First-principles data

When a nickel substitutional (site 1 of 2) in Ge-III (substituted fraction x = 1/48) is calculated with HSE06 hybrid DFT (remark: doubtful), the energy of substitution is 1.40 eV.